{"compound": "stannite Cu₂ZnGeTe₄", "system": "+3.38% shear deformation between [001] and [100]", "method": "SOGGA", "energy relative to the unstrained cell [meV/atom]": 3.206, "shear stress [GPa]": 1.122}
{"compound": "ordered Hf₁.₅Zr₀.₅Ni₂GaSb", "space_group": "C2", "system": "+2.4% axial strain along [001] at fixed cross-section", "method": "DFT (PBEsol)", "energy relative to the unstrained cell [meV/atom]": 7.444, "uniaxial stress, positive in tension [GPa]": 5.723}
{"compound": "Ta₂Cr", "space_group": "I4/mmm", "system": "-0.5% [110] uniaxial strain", "method": "MACE-MPA-0 (machine-learned potential)", "energy relative to the unstrained cell [meV/atom]": 0.247, "uniaxial stress, positive in tension [GPa]": -0.983}
{"compound": "germanium diselenide (GeSe₂)", "space_group": "I4̄2d", "system": "-1% equibiaxial strain in (110)", "method": "DFT-LDA", "remark": "doubtful: it relaxed to a cell whose proportions differ from the given one's by over 8%", "energy relative to the unstrained cell [meV/atom]": 0.813, "mean in-plane stress, positive in tension [GPa]": -0.517}
{"compound": "Ba₂NiPtRu₂Ge₄", "space_group": "P4̄m2", "system": "(001) biaxial strain, ε_∥ = +2.25%, ε_⊥ = 0", "method": "PET-MAD-S 1.6 (machine-learned potential)", "energy relative to the unstrained cell [meV/atom]": 12.56, "mean in-plane stress, positive in tension [GPa]": 3.946}
{"compound": "Cu2CdGeTe4", "space_group": "I-42m", "system": "+4.5% shear strain between [110] and [001]", "method": "PET-MAD-S 1.6+D3(BJ) (machine-learned potential)", "energy relative to the unstrained cell [meV/atom]": 5.196, "shear stress [GPa]": 1.329}
{"compound": "In₂GaS", "space_group": "Cmcm", "system": "(010) biaxial strain, ε_∥ = -3%, ε_⊥ = 0", "method": "hybrid DFT (HSE06)", "remark": "doubtful", "energy relative to the unstrained cell [meV/atom]": 15.70}
{"compound": "Pd₂In₃", "space_group": "P3̄m1", "system": "-2% equibiaxial strain in (101̄0)", "method": "DFT (PBEsol)", "remark": "doubtful", "energy relative to the unstrained cell [meV/atom]": 9.558}
{"compound": "CdHg3Te4", "space_group": "Pmn21", "system": "-1.5% biaxial strain in the (001) plane", "method": "Stillinger-Weber (force field)", "energy relative to the unstrained cell [meV/atom]": 3.453, "mean in-plane stress, positive in tension [GPa]": -1.106}
{"compound": "UPdSb₂", "space_group": "P4/nmm", "system": "+2% equibiaxial strain in (001)", "method": "SevenNet-l3i5 (machine-learned potential)", "energy relative to the unstrained cell [meV/atom]": 5.252, "mean in-plane stress, positive in tension [GPa]": 1.797}
{"compound": "ordered In₀.₇₅Al₀.₂₅P", "space_group": "R3̄m", "system": "-3% [0001] uniaxial strain", "method": "PET-OMat-S (machine-learned potential)", "energy relative to the unstrained cell [meV/atom]": 5.381, "uniaxial stress, positive in tension [GPa]": -2.825}
{"compound": "LiAgB₂S₄", "space_group": "I4̄", "system": "+3.38% shear deformation between [110] and [001]", "method": "DFT (PBEsol)", "energy relative to the unstrained cell [meV/atom]": 2.565, "shear stress [GPa]": 1.613}
{"compound": "Cd₅HgS₃TeSe₂", "space_group": "Cm", "system": "-0.8% equibiaxial strain in (001)", "method": "DFT (r2SCAN)", "energy relative to the unstrained cell [meV/atom]": 0.846, "mean in-plane stress, positive in tension [GPa]": -0.516}
{"compound": "alpha-AgSbS2", "space_group": "C2/c", "system": "+1.2% biaxial strain in the (100) plane", "method": "DFT (PBEsol)", "energy relative to the unstrained cell [meV/atom]": 0.813, "mean in-plane stress, positive in tension [GPa]": 0.513}
{"compound": "α-B", "space_group": "R-3m", "system": "+2.4% biaxial strain in the (11-20) plane", "method": "PET-OMAD-S (machine-learned potential)", "energy relative to the unstrained cell [meV/atom]": 12.95, "mean in-plane stress, positive in tension [GPa]": 11.51}
{"compound": "wolframite-type magnesium tungsten oxide", "space_group": "P2/c", "system": "-1.5% axial strain along [010] at fixed cross-section", "method": "DFT (PBEsol)", "energy relative to the unstrained cell [meV/atom]": 2.235, "uniaxial stress, positive in tension [GPa]": -3.506}
{"compound": "BiZnPTe", "space_group": "R3̄m", "system": "+1% equibiaxial strain in (0001)", "method": "r2SCAN+D3(BJ)", "energy relative to the unstrained cell [meV/atom]": 1.679, "mean in-plane stress, positive in tension [GPa]": 1.049}
{"compound": "WS2", "system": "sheet, -0.5% biaxial strain in its plane", "method": "Stillinger-Weber (force field)", "energy relative to the unstrained cell [meV/atom]": 0.697, "mean in-plane stress, positive in tension [N/m]": -0.800}
{"compound": "Zr₂PbP", "space_group": "P6₃/mmc", "system": "(101̄0) biaxial strain, ε_∥ = -1.5%, ε_⊥ = 0", "method": "PET-MAD-S 1.6 (machine-learned potential)", "energy relative to the unstrained cell [meV/atom]": 6.922, "mean in-plane stress, positive in tension [GPa]": -3.424}
{"compound": "tetragonal TiRh", "system": "+1% equibiaxial strain in (001)", "method": "r2SCAN-L", "remark": "doubtful", "energy relative to the unstrained cell [meV/atom]": 1.979}
{"compound": "Zr₂SnSSe₅", "space_group": "Cm", "system": "+1.6% equibiaxial strain in (001)", "method": "r2SCAN+D3(BJ)", "energy relative to the unstrained cell [meV/atom]": 4.929, "mean in-plane stress, positive in tension [GPa]": 1.918}
{"compound": "Sc₅IrIn₄", "space_group": "P4/mmm", "system": "(001) biaxial strain, ε_∥ = +1%, ε_⊥ = 0", "method": "MACE-MPA-0 (machine-learned potential)", "energy relative to the unstrained cell [meV/atom]": 1.910, "mean in-plane stress, positive in tension [GPa]": 1.381}
{"compound": "Fe₅Si₇", "space_group": "I4mm", "system": "(001) biaxial strain, ε_∥ = -3%, ε_⊥ = 0", "method": "SevenNet-l3i5 (machine-learned potential)", "energy relative to the unstrained cell [meV/atom]": 33.15, "mean in-plane stress, positive in tension [GPa]": -15.60}
{"compound": "Al8N4AsP3", "space_group": "Cm", "system": "+2.25% uniaxial strain along [010]", "method": "DFT (PBEsol)", "energy relative to the unstrained cell [meV/atom]": 3.771, "uniaxial stress, positive in tension [GPa]": 3.783}
{"compound": "Hf₂Ti₂IrCu", "space_group": "P4/mmm", "system": "-1.2% equibiaxial strain in (001)", "method": "PET-OMat-S (machine-learned potential)", "energy relative to the unstrained cell [meV/atom]": 2.398, "mean in-plane stress, positive in tension [GPa]": -1.941}
{"compound": "WTiSn₂Se₈", "space_group": "C2/m", "system": "+1% equibiaxial strain in (001)", "method": "MACE-MPA-0 (machine-learned potential)", "energy relative to the unstrained cell [meV/atom]": 0.868, "mean in-plane stress, positive in tension [GPa]": 0.524}
{"compound": "Y₃ZnGa₂", "space_group": "I4/mmm", "system": "(001) biaxial strain, ε_∥ = +3%, ε_⊥ = 0", "method": "SevenNet-0 (machine-learned potential)", "energy relative to the unstrained cell [meV/atom]": 16.54, "mean in-plane stress, positive in tension [GPa]": 3.601}
{"compound": "SrTiV₂O₈", "space_group": "P3̄m1", "system": "+3.6% equibiaxial strain in (112̄0)", "method": "DFT (r2SCAN)", "energy relative to the unstrained cell [meV/atom]": 13.98, "mean in-plane stress, positive in tension [GPa]": 4.344}
{"compound": "Hf₆CrSn₂", "space_group": "P6̄2m", "system": "+2.4% equibiaxial strain in (101̄0)", "method": "MACE-MPA-0 (machine-learned potential)", "energy relative to the unstrained cell [meV/atom]": 11.23, "mean in-plane stress, positive in tension [GPa]": 3.493}
{"compound": "AuVF₆", "space_group": "R3̄", "system": "+1% [0001] uniaxial strain", "method": "MACE-MPA-0 (machine-learned potential)", "energy relative to the unstrained cell [meV/atom]": 0.033, "uniaxial stress, positive in tension [GPa]": 0.058}
{"compound": "ordered AlP₀.₅As₀.₅", "space_group": "R3m", "system": "-1.6% equibiaxial strain in (101̄0)", "method": "PET-OMAD-S (machine-learned potential)", "energy relative to the unstrained cell [meV/atom]": 5.216, "mean in-plane stress, positive in tension [GPa]": -2.396}
{"compound": "BiSbO₂Se", "space_group": "Cmmm", "system": "-1.5% equibiaxial strain in (001)", "method": "MACE-MPA-0 (machine-learned potential)", "energy relative to the unstrained cell [meV/atom]": 4.149, "mean in-plane stress, positive in tension [GPa]": -2.488}